Task: estimate the DFT-r2SCAN result for monoclinic LaSc₅O₉ (space group Cm, #8).
Answer: length of lattice vector a 13.79 Å, b lattice parameter 3.262 Å, unit-cell parameter c 8.174 Å, crystallographic density D_x 4.676 g/cm3, ⟨d_NN⟩ 2.097 Å and angle β between the conventional lattice vectors a and c 101.4 °

Task: estimate the DFT-PBEsol result for tetragonal La₄SnPb₃O₄ (space group I4mm, #107).
Answer: length of lattice vector a 5.794 Å, unit-cell parameter c 16.65 Å, crystallographic density D_x 8.081 g/cm3 and ⟨d_NN⟩ 2.632 Å

Q: What does vdW-DF3-opt1 give for RuBiSe (space group P21/c)?
A: The theoretical energy band gap is 0.3 eV.

Experimentally, unstrained In2S3 (β, I41/amd) has a density of 4.63 g/cm³ (300 K).
Task: estimate the DFT-r2SCAN result for orthorhombic In₂S₃ (space group Imm2, #44) (-1% uniaxial strain along [100]).
Answer: length of lattice vector a 3.927 Å, b lattice parameter 12.04 Å, unit-cell parameter c 5.621 Å, crystallographic density D_x 4.071 g/cm3, ⟨d_NN⟩ 2.441 Å and shortest S nearest-neighbour distance 2.395 Å